First-principles data

Bi3O2S3 in I4/mmm, #139 | r2SCAN+D4 | D_calc 7.61 g/cm^3 | energy relative to competing phases 32 meV per atom
In2Nb5N6 in P-6m2 | r²SCAN | D_calc 7.75 g/cm^3 | energy relative to competing phases 139 meV per atom | atomisation energy per atom 6.00 eV per atom | total density of states (TDOS) at EF 0.32 per eV per atom
Fe8Co16Sn7P in Fm-3m, #225 | r²SCAN | D_calc 9.00 g/cm^3 | energy relative to competing phases 85 meV per atom | atomisation energy per atom 4.42 eV per atom | total density of states (TDOS) at EF 0.15 per eV per atom
NaMnW2O8 in P-1, #2 | r²SCAN | D_calc 5.66 g/cm^3 | energy relative to competing phases 25 meV per atom | atomisation energy per atom 5.84 eV per atom
RhSnBr5 in P2_1, #4 | r²SCAN | D_calc 4.26 g/cm^3 | energy relative to competing phases -7 meV per atom | atomisation energy per atom 2.89 eV per atom
Ir2Ga in P2/m, #10 | r²SCAN | D_calc 17.81 g/cm^3 | energy relative to competing phases 51 meV per atom | atomisation energy per atom 5.94 eV per atom | total density of states (TDOS) at EF 0.42 per eV per atom
SrPdC4 in P6/mmm, #191 | r²SCAN | D_calc 4.35 g/cm^3 | energy relative to competing phases 39 meV per atom | atomisation energy per atom 6.24 eV per atom | total density of states (TDOS) at EF 0.29 per eV per atom
KSr5Mn6O18 in Cmcm | r²SCAN | D_calc 5.22 g/cm^3 | atomisation energy per atom 5.14 eV per atom | total density of states (TDOS) at EF 0.457 per eV per atom
Ni8CrGe7Te8O48 in P312, #149 | r2SCAN+U | D_calc 6.14 g/cm^3 | energy relative to competing phases 26 meV per atom
MgGa2Se4 in P2/m | r2SCAN+rVV10 | D_calc 4.65 g/cm^3 | energy relative to competing phases 53 meV per atom | atomisation energy per atom 3.53 eV per atom
Gd12Mg3Al10Si6O48 in R-3, #148 | r²SCAN | D_calc 5.86 g/cm^3 | energy relative to competing phases 38 meV per atom | atomisation energy per atom 6.63 eV per atom
TiGeVO6 in P4_2nm, #102 | r2SCAN+U | D_calc 5.00 g/cm^3 | energy relative to competing phases 16 meV per atom
Sc3Zr6Ga2Ge6Te in P-4m2 | r2SCAN+rVV10 | D_calc 6.56 g/cm^3 | energy relative to competing phases 33 meV per atom | atomisation energy per atom 5.46 eV per atom | total density of states (TDOS) at EF 0.40 per eV per atom
KBa2NiCl3 in P4/mmm | r2SCAN+rVV10 | D_calc 3.37 g/cm^3 | energy relative to competing phases 302 meV per atom | atomisation energy per atom 3.67 eV per atom
PbHg10TcSe4S8 in P1 | r2SCAN+rVV10 | D_calc 7.49 g/cm^3 | energy relative to competing phases 176 meV per atom | atomisation energy per atom 2.35 eV per atom
cubic dithallium trioxide | r²SCAN | D_calc 10.18 g/cm^3 | atomisation energy per atom 3.32 eV per atom | total density of states (TDOS) at EF 0.048 per eV per atom [measured: density 10.37 g/cm³ (bixbyite), cohesive energy 3.12 eV per atom (heats of formation)]
Ir3Si4 in I4_122, #98 | PBEsol | D_calc 11.06 g/cm^3 | energy relative to competing phases 127 meV per atom | total density of states (TDOS) at EF 0.56 per eV per atom [measured: Ir3Si4 (Rh3Si4 type, Pnma): density 11.36 g/cm³ (powder, X-ray density)]
ThMg35B72 in P6/mmm | r²SCAN | D_calc 2.95 g/cm^3 | energy relative to competing phases 23 meV per atom | atomisation energy per atom 4.92 eV per atom | total density of states (TDOS) at EF 0.23 per eV per atom
Ti2Os3Si in Cmmm, #65 | r²SCAN | D_calc 13.82 g/cm^3 | energy relative to competing phases 31 meV per atom | atomisation energy per atom 7.11 eV per atom | total density of states (TDOS) at EF 0.09 per eV per atom
TiCd2 in C2/m, #12 | r2SCAN+rVV10 | D_calc 7.73 g/cm^3 | energy relative to competing phases 128 meV per atom | atomisation energy per atom 2.47 eV per atom | total density of states (TDOS) at EF 0.60 per eV per atom
La3ScSe in P4/nmm, no spin | r2SCAN+rVV10 | D_calc 5.61 g/cm^3 | atomisation energy per atom 4.71 eV per atom | total density of states (TDOS) at EF 1.17 per eV per atom
ZnAuF7 in Pmma, #51 | r2SCAN+rVV10 | D_calc 5.23 g/cm^3 | energy relative to competing phases 27 meV per atom | atomisation energy per atom 2.80 eV per atom
ZrPtGa in P-62c, #190 | r²SCAN | D_calc 11.23 g/cm^3 | energy relative to competing phases -86 meV per atom | atomisation energy per atom 5.82 eV per atom | total density of states (TDOS) at EF 0.36 per eV per atom
Y2Ni2Sn in Immm, #71 | r²SCAN | D_calc 6.93 g/cm^3 | energy relative to competing phases 19 meV per atom | atomisation energy per atom 4.75 eV per atom | total density of states (TDOS) at EF 0.67 per eV per atom